When interstitial F in amorphous In-Zn-O with an In/Zn atomic ratio of 2/1 (at a site where it rests at charge -1 as a fluoride ion, with F bonded to Zn at 2.16 Å, In at 2.25 Å, In at 2.35 Å, Fermi level at the conduction band minimum, against ½F2) is calculated with DFT-HSE06 (remark: a learned potential made the glass; not checked against measurements; one site in one model; includes a lasting rearrangement of the glass), the formation energy (charge -1) is -2.96 eV.
We ran DFT-HSE06 on interstitial H in amorphous In-Sb-O with an In/Sb atomic ratio of 5/1 (mean over 5 sites with 1 In + 1 Sb around the hydroxyl's O, Fermi level at the conduction band minimum, against ½H2) (remark: a learned potential made the glass; not checked against measurements) and found that its formation energy (charge +1) is -1.29 eV.
We ran rev-vdW-DF2 on CH3CH2CH adsorbed on η2-CuAl(001) terminated by Al and Cu (axes b < c < a) (remark: this method missed its lab check) and found that its formation energy (against CH4(g) and H2(g)) is 1.91 eV.
When O-precovered Mo(110) (9.1 O per nm²) with adsorbed Mo(CH2CHCH2)3(CH2CHCH) (1.75 nm² cell) is calculated with rev-vdW-DF2 (remark: this method missed its lab check on clean surfaces), the formation energy (against Mo(s), CH4(g) and H2(g)) is 10.57 eV and the change in adsorption energy from the clean surface (positive if weaker) is 3.27 eV.
When interstitial O near the interface of amorphous HfO2 on amorphous SiO2 (5.3 Å into the amorphous HfO2 from interface 1, bonded to 2 O at charge +2, bonded to 3 Hf at charge -2, Fermi level at the VBM of amorphous HfO2, against O2 molecules) is calculated with DFT-HSE06 (remark: one site in one model; the defect moves or rebonds away from this site; not checked against measurements), the formation energy (charge -2) is 4.67 eV.
We ran RPBE//rev-vdW-DF2 on SiH3 adsorbed on Si-terminated Mo3Si(110) precovered with 8.9 Cl per nm² (1.35 nm² cell) (remark: the same calculation in rev-vdW-DF2 missed its lab check on clean surfaces; the layer rearranges into a higher form than its reference, and a lower one may exist) and found that its formation energy (against SiH4(g) and H2(g)) is 1.58 eV and its change in adsorption energy from the clean surface (positive if weaker) is 2.25 eV.
We ran DFT-HSE06 on amorphous indium gallium zinc oxide (In:Ga:Zn = 3:1:2 in atomic ratio) with interstitial fluorine (at a site where it rests at charge -1 as a fluoride ion, with F bonded to In at 2.18 Å, Ga at 2.32 Å, In at 2.34 Å, Zn at 2.50 Å, Fermi level at the conduction band minimum, against ½F2) (remark: a learned potential made the glass; not checked against measurements; one site in one model) and found that its formation energy (charge -1) is -2.78 eV.
We ran optB88-vdW//rev-vdW-DF2 on Ni(CH3CH(CH2)NCHCHNCH(CH3)CH3)(iPr-dad) adsorbed on Al-terminated NiAl(100) (iPr-dad: 1,4-diisopropyl-1,4-diazabutadiene) (remark: the same calculation in rev-vdW-DF2 missed its lab check) and found that its formation energy (against Ni(s), CH4(g), NH3(g) and H2(g)) is 8.89 eV.